DFT results

| crystal | symmetry | system | method | result |
|---|---|---|---|---|
| lutetium yttrium oxide LuYO4 | - | (010)-oriented film, thickness t ≈ 7 Å (ordered-cell indices), La substitution at the outermost Lu sites | HSE12 | theoretical bandgap energy 4.40 eV |
| La5PSe4 | I4/mmm | (110) surface, film thickness 9.0 Å | HISS | mean density of states in a window of roughly ±0.2 eV centred on EF 0.335 states/eV per atom |
| Pt-Cu-Ni compound PtCu4Ni2 | P-1 | - | PBEsol+DMFT | highest long-lived on-site d-electron moment in the paramagnetic (PM) phase 0.243 μB; largest equal-time local magnetic moment of any d shell 1.004 μB; quasiparticle mass enhancement 1.711 |
| Mg-Zr-Zn compound MgZrZn2 | P4/mmm | - | GGA-PBEsol | bulk modulus B0 81 GPa |
| Ta-Zn compound TaZn7 | Fm-3m | - | LDA | mean density of states in a window of roughly ±0.4 eV centred on EF 0.345 states/eV per atom |
| Ti-Co compound TiCo3 | C2/m | hafnium atom occupying a titanium lattice site (HfTi) (site 1 of 2), on 1 of 9 sublattice sites | GGA-PBEsol | mean density of states in a window of roughly ±0.4 eV centred on EF 1.275 states/eV per atom; electron spin polarization in an energy window around EF -47.90 %; net magnetic moment of the simulation cell (spin only) 24.43 μB; maximum site-projected spin moment 1.129 μB |
| Cu4ZnCdSn2S8 | C2 | - | r²SCAN | atomic volume 20.5 Å3/atom |
| CaMg2Cu4 | I4/mmm | (100) surface, 6.6 Å film | SG4 | theoretical bandgap energy 0.00 eV |